Computed values

formula  space group  case  functional  volume [Å3/atom]
orthorhombic Pb2SbNbO6  No. 38  (001) biaxial strain, ε = +0.8%  GGA-PBEsol  15.7
FeSi-type RuSi  -  uniaxial strain ε = +1.5% along [001]  CHGNet 0.3.0+D3(BJ) (machine-learned potential)  12.5
cubic SrCaTi2O6 (strontium calcium titanium oxide)  No. 225  -  GGA-PBEsol  11.6
tetragonal PbSnSeTe  No. 123  uniaxial strain ε = +3% along [001]  PET-OMAD-S (machine-learned potential)  30.9
B20 CoSi  No. 198  (001) biaxial strain, ε = +2.4%  MACE-MPA-0 (machine-learned potential)  11.1
rhombohedral PbZnSe2 (lead zinc selenide)  No. 166  -  PBE+SOC  24.7
monoclinic Sc4In3N7 (scandium indium nitride)  No. 12  uniaxial strain ε = -1% along [010]  GGA-PBE  12.1
Ba2ZrPbO6  P4/mmm  +1.5% biaxial strain in the (001) plane  GGA-PBE  16.1